formula & space group & case & method & atomic volume [A^3/atom] \\
\hline
AgFeP & P4/nmm, #129 & at 1.5 GPa & MACE-MPA-0 (machine-learned potential) & 13.9 \\